Simulation summary

According to r2SCAN-L, a neutral vacancy on the C sublattice (VC) (next to 1 Nb, 1 Ta and 4 Ti) in Ti₂TaNbC₄ (I4/mmm, No. 139) (32-atom cell) has a density of states within about 0.4 eV of the Fermi level of 0.321 states/eV per atom.
According to DFT-HSE06, a (001) film of Y2PtSi (about 7 Å thick (on the ordered crystal's own axes), with Lu for the outermost Y) has a calculated band gap of 0.00 eV.